First-principles data

Crystal, Symmetry, System, Theory, ¹⁴N quadrupole coupling constant e²qQ/h [MHz], N↑ − N↓ in the atom's Voronoi cell [electrons]
wurtzite AlN, No. 186, "(Hf_Al + Hf_Al) complex, charge +1, spin 1/2, about Cs symmetry, nucleus: N with 2 Al at 1.85 to 1.87 Å and 2 Hf at 2.05 Å, 2.05 Å from the atom with the most spin", r2SCAN on HSE06 geometries, 0.89, 0.068
hexagonal BN, -, "(Mg_B + O_N) complex, at the measured lattice, charge -1, spin 1/2, about Cs symmetry, nucleus: N with 3 B at 1.43 to 1.48 Å, 1.48 Å from the atom with the most spin, mean of 2 alike", r2SCAN on HSE06 geometries, -0.51, 0.043